Computed values

Q: What does DFT (PBEsol) give for Ti2Si5C7 (space group R3m)?
A: The heat of formation is -0.15 eV atom⁻¹.